Computed values

crystal & symmetry & case & functional & remark & result & lab value \\
\hline
Ba2AlGaSn2H2 & P3m1 & +2.25% [0001] uniaxial strain & r2SCAN & - & hole mass (harmonic mean over directions) 0.116 m_e; energy relative to the unstrained cell 1.748 meV/atom; uniaxial stress, positive in tension 1.113 GPa & - \\
AgCu7 & P-6m2 & - & PET-OMat-S (machine-learned potential) & - & formation energy 0.27 eV per atom & - \\
AlGa3Sn4S4 & Pm & at 4.5 GPa & LDA & doubtful: the cells may differ in a second way, such as a distortion that only some of them made, so their differences needn't come from the stated change & density of states within about 0.4 eV of the Fermi level 0.280 states/eV per atom & - \\
Nb3Ru & P4/mmm & - & r2SCAN+rVV10 & - & density of states within about 0.2 eV of the Fermi level 0.511 states/eV per atom; mean Fermi velocity 5.822 10⁵ m/s & - \\
TaFeCo4 & F-43m & - & PBEsol & - & density 11.31 g/cm³; mean distance to the nearest neighbour 2.431 Å; lattice constant a 6.523 Å; mean distance from the Ta site to its 16 nearest neighbours 2.735 Å & - \\
Zr5Cu2Zn & I4/mmm & - & PET-OMat-S (machine-learned potential) & - & lowest optical phonon at the zone centre (negative if imaginary) 82.56 cm⁻¹ & - \\
ZnO & P3m1 & +2.4% strain along the [11-20] axis, no transverse cell relaxation & DD-RSH-CAM & - & onset of strong absorption (10 per μm) 3.308 eV; reflectance at 589 nm 9.979 %; refractive index at 589 nm 1.923; extinction coefficient at 589 nm 0.000; refractive index at 193 nm 1.853; extinction coefficient at 193 nm 0.340 & unstrained ZnO (P63mc): refractive index = 2.02 \\
MgCuSe2 & P-6m2 & - & PET-MAD-S 1.6 (machine-learned potential) & without LO-TO splitting & highest zone-center phonon frequency 307 cm⁻¹ & - \\
C8H32N4O16P4 & I-4 & - & TASK & - & mean electron effective mass 1.12 electron masses & - \\
Hg7Se5Te2 & R3m & +1.5% biaxial strain in the (0001) plane & r2SCAN & - & energy relative to the unstrained cell 3.293 meV/atom; mean in-plane stress, positive in tension 1.126 GPa & - \\
FeNi2B & Pnma & biaxial ε∥ = +1%, (001) plane & SevenNet-0 (machine-learned potential) & - & energy relative to the unstrained cell 1.338 meV/atom; mean in-plane stress, positive in tension 2.202 GPa & - \\
MgCu2TiO4 & I-4 & - & r2SCAN & - & hole mass (harmonic mean over directions) 3.644 m_e & - \\